DFT results

| Crystal | Symmetry | System | Method | Remark | Result |
|---|---|---|---|---|---|
| a-InGaZnO4 (low density, 5.24 g/cc) | - | O atom (bonded to 1 In, 2 Ga and 1 Zn; 2.86 Å from the defect) at interstitial H (charge -1; as H on metal; nearest metals In at 1.8 Å, Zn at 2.7 Å, Zn at 2.7 Å, Ga at 2.9 Å and Ga at 3.3 Å) | r2SCAN | such values missed their lab check; a learned potential made the glass; usually not the lowest form at this charge | ¹⁷O quadrupolar coupling constant C_Q 3.88 MHz; ηQ 0.65 |
| Mo(110) (clean surface) | - | surface Mo atom (bonded to 10 Mo, and to Ga of the adsorbate; 0.1 Å below the adsorbate-free surface's top heavy atom; one of 3 alike) beside reacted GaEt3 (split into C4H10Ga (on Mo) and C2H5 (on Mo)), 0.89 nm⁻² coverage | r2SCAN ΔSCF on r2SCAN+rVV10 geometries | its lab check passed, but had no case like this; other products may be lower | binding energy Eb of the molybdenum 3d5/2 level with respect to the Fermi energy after calibration to one experimental line 227.55 eV; molybdenum 3d5/2 core-electron binding energy shift (ΔCEBE) from the same level in the substrate -0.34 eV; Mo 3d5/2 XPS shift due to initial-state effects, measured from the substrate's own peak -0.26 eV; Mo 3d5/2 final-state shift vs. the substrate line -0.08 eV |
| slab of Si(100)-(2×1) with each dimer atom capped by one H and HCl subsequently added at an areal density of 2.5 nm⁻² | - | recoil ejection of Cl from the surface, momentum imparted along the outward normal to the topmost atom, Cl, held to the surface by 1 Cl-Si bond, 1.18 nm² surface cell at 0 K | PBEsol on r2SCAN geometries | the same calculation in r2SCAN missed its lab check on differences between elements' cohesive energies | neutral Cl removal energy at frozen geometry 4.78 eV |
| surface reaction Ta(NH)I2(ads) + H(ads) → Ta(NH)I(ads) + HI(ads) on N-terminated ε-TaN(10-11) | - | - | rev-vdW-DF2 | this method puts whole depositions too far uphill | ΔE of reaction with adsorbates at infinite separation 2.42 eV |
| amorphous In-Ga-Zn-O (In:Ga:Zn = 3:1:2) | - | O atom (bonded to 1 In, 1 Ga and 1 Zn; 2.60 Å from the defect) at interstitial H (charge -1; as H on metal; nearest metals Zn at 1.6 Å, Zn at 1.7 Å, Ga at 3.1 Å, In at 3.3 Å and In at 3.3 Å) | r2SCAN | such values missed their lab check; a learned potential made the glass; usually not the lowest form at this charge | ¹⁷O quadrupolar coupling constant C_Q 4.61 MHz; ηQ 0.55 |
| Ca/V co-substituted wurtzite AlN with cation-site fractions of 4.17% Ca and 2.08% V | - | zero external stress, single Al45Ca2VN48 SQS cell, concerted ferroelectric switching via layered hexagonal geometry | r2SCAN+rVV10 | this method missed its lab check; real films switch at far lower fields | ideal coercive field from the steepest point of the switching energy profile, forward 28.8 MV/cm; theoretical intrinsic coercivity from the steepest slope of the polarization-reversal path, backward 28.9 MV/cm |
| amorphous silicon oxycarbide with 9% C and no H (modelled as Si42C10O64) | - | one Ar atom, at one cell's bottleneck, in a ring of 12 Si, 1 C and 11 O atoms, centred 2.79 Å from the nearest atom of the undisturbed glass, closest contact Ar to O 2.88 Å | r2SCAN+rVV10 | not checked against measurements; the glass is a bond-switching model; the top is approximate, as no saddle converged | permeation barrier (highest point on the lowest-barrier path through the glass, relative to the free gas) -0.03 eV; overall diffusion barrier along the optimal minimum-energy path (MEP) through the glass, referenced to the lowest-energy site 0.22 eV; ZPE correction to the activation energy of permeation 0.01 eV |
| the gas-phase reaction SeMe(tBu) → SeMe + tBu | - | - | PBE0-D3(BJ) | - | interatomic distance from selenium to the carbon atom of the leaving ligand in the reactant 1.982 angstrom; total Wiberg-Mayer bond index to the leaving ligand 0.93; relaxed force constant of the breaking bond 215 N/m; net Bader charge on the leaving group in the reactant -0.03 e; bond snapping energy (electronic, unrelaxed fragments) 286 kJ mol⁻¹ |
| B-substituted wurtzite GaN (16.7% cation-site substitution) | - | zero stress, single Ga40B8N48 SQS, monodomain state | r2SCAN | not checked against measurements | e31 -0.37 C m⁻²; e15 -0.18 C m⁻²; e31,f piezoelectric coefficient of a substrate-clamped film -0.38 C m⁻² |
| an N vacancy near the interface of Al2O3 on GaN(0001) | - | 6.2 Å into the GaN from interface 2, the N face, (000-1), of GaN against Al2O3, at a site bonded to 4 Ga, Fermi level at the VBM of GaN, against N2 molecules | HSE06 | one site in one model; not checked against measurements | E_f (q = +3) 0.34 eV; E_f (q = +2) 0.77 eV; E_f (q = +1) 1.12 eV; E_f (q = 0) 4.13 eV; E_f (q = -1) 7.24 eV |
| gas-phase ion-pair formation e⁻ + SiI(NMe2)3 → Si(NMe2)3⁺ + I⁻ + e⁻ | - | - | ωB97M-V//ωB97X-D3(BJ) | not checked against measurements | 0 K thermochemical threshold energy 5.46 eV |
| Mo2N | I41/amd | cobalt impurity atoms dissolved, element-rich limits at μi = μi(pure element) or where a vacancy formation energy reaches zero, other compounds neglected | r2SCAN | this method missed its lab check; the host's order may not be its lowest; the perfect host can distort, which makes this less sure; may not be converged with the cell's size; this route is in doubt | Q (V_Mo mechanism, equilibrium, Mo-rich, from the most stable site) 2.81 eV; equilibrium activation energy for diffusion by the Mo vacancy mechanism, relative to its most stable site (N-rich limit) 2.79 eV |
| tetragonal PbTiO3 | - | As_Ti defect | HSE06 | - | shortest As–O bond length, q = +1 1.70 angstrom; displacement of As from the lattice site in charge state +1 0.01 angstrom; shortest As–O bond length, q = -1 1.74 angstrom; displacement of As from the lattice site in charge state -1 0.24 angstrom |
| HF-induced Si–Si bond scission in the silicon model cluster Si(SiH3)2(OH)–SiH3 in the aqueous phase | - | no further explicit waters, etchant at 1 mol/L, direct path with no adduct | ωB97M-V/SMD//B3LYP-D4 | this method missed its lab check | free energy of the pre-reaction complex with respect to the isolated reactants at 25 °C 5.4 kJ mol⁻¹; Gibbs energy of the transition state relative to the separated reactants (Si-F forms, Si-Si breaks and H transfer, 25 °C) 160.6 kJ/mol; Gibbs free energy change from the separated reactants to the product complex at 25 °C -107.3 kJ mol⁻¹ |
| sublimation 1/4 Cu4(C3F5O2)4(s) → CuC3F5O2(g) (C3F5O2 has SMILES O=C([O-])C(F)(F)C(F)(F)F) | - | molecular crystal, SG P-1, 2 f.u./primitive cell, disordered structure treated as ordered | r2SCAN+rVV10//rev-vdW-DF2 | the same calculation in rev-vdW-DF2 missed its lab check on differences between like compounds; the crystal's bond lengths may be wrong, to judge by measurements | sublimation energy at 0 K without ZPE 298.8 kJ mol⁻¹; ΔH_subl at T = 298 K 291.6 kJ mol⁻¹ |
| a 2-atom Co cluster on α-cristobalite SiO2(101) with 4.9 Si-CH3 per nm² | - | - | r2SCAN+rVV10 | this method missed its lab check; reactions weren't searched for, so a lower one may exist | energy of the surface-bond-breaking configuration relative to the lowest-energy intact configuration -0.31 eV |